Calculated properties

Task: estimate the RPBE//rev-vdW-DF2 result for a C6H8 (1,3-cyclohexadiene) adlayer on Ru(10-11) (1.59 nm² cell, chd: 1,3-cyclohexadiene) (remark: not checked against measurements).
Answer: E_ads per adsorbate at 1.3 nm⁻² (average, negative = bound) -0.87 eV, E_ads per adsorbate at 1.9 nm⁻² (average, negative = bound) -0.90 eV and E_ads per adsorbate at 3.8 nm⁻² (average, negative = bound) 0.04 eV

Task: estimate the harmonic transition-state theory on r2SCAN+rVV10//rev-vdW-DF2 result for the reaction Mo(N(CH3)2)(NH3)* → Mo(N(CH3)2)* + NH3* on Mo/N-terminated β-Mo2N(001) (remark: the same calculation in rev-vdW-DF2 missed its lab check on barriers).
Answer: log10 of the rate constant of the forward reaction in s⁻¹ at 200 °C 5.6, log10 of the rate constant of the forward reaction in s⁻¹ at 300 °C 6.9 and log10 of the rate constant of the forward reaction in s⁻¹ at 400 °C 7.7

Q: What does r2SCAN ΔSCF give for P on Ge's site next to interstitial O in zinc-blende SiGe [F-43m] (an ordered alloy, charge -1, atom: Si with 1 O at 1.72 Å, 1 P at 2.39 Å and 3 Ge at 2.41 to 2.59 Å, 1.7 Å from the defect) (remark: such values missed their lab check; one k-point can split like atoms by about 0.3 eV; the frozen core may make Si's shifts 10 to 20% too large)?
A: The change in silicon 2p binding energy from its perfect-crystal value is 0.40 eV, the initial-state component of the silicon 2p XPS chemical shift, referenced to the defect-free host is 0.24 eV and the final-state relaxation contribution to the Si 2p BE shift from the perfect-lattice value is 0.16 eV.

Q: What does transition-state theory on HSE06-D3(BJ)//r2SCAN+rVV10 give for trichloro(cyclopentadienyl)hafnium adsorbed on a full inhibitor layer of (dimethylamino)trimethylsilane (bound by SiMe3(NMe2) + H* → SiC3H9* + C2H7N; 2.8 per nm²) on non-crystalline SiO2 with 4.1 surface OH groups per square nanometer (A = 1.45 nm², P = 10 Pa) (remark: not checked against measurements; one patch of a glass that a learned potential made; the slab has a lower form; with estimated vibrations)?
A: The common logarithm of the fraction of sites occupied by the intact molecule at equilibrium at 250 °C, disregarding reactions is -8.4.